Simulation summary

## fluorite-type CaF$_2$, neutral V$_{F}$, net charge 0, unpaired electrons: 1
RPA+ on r²SCAN's orbitals results
remark: not checked against measurements
formation energy relative to ½ F$_2$(g): 7.12 eV

## Ga2O3, neutral O vacancy (on the site with bonds of Ga 1.84, Ga 1.84, Ga 1.94 Å), β-phase, charge 0
CCSD(T) embedded in RPA+ results
remark: this method missed its lab check
formation energy relative to ½ O$_2$(g): 4.82 eV

## CsCl-type CsCl, neutral V$_{Cl}$, net charge 0, unpaired electrons: 1
CCSD(T) embedded in RPA+ results
remark: this method missed its lab check
formation energy relative to ½ Cl$_2$(g): 5.07 eV

## fluorite-type ThO$_2$, neutral V$_{O}$, net charge 0
HSE06 results
remark: this method missed its lab check
formation energy relative to ½ O$_2$(g): 6.95 eV

## rock-salt LiH, Schottky defect (V$_{cation}$ + V$_{anion}$)
r2SCAN results
formation energy at infinite separation (fully ionized defects): 1.90 eV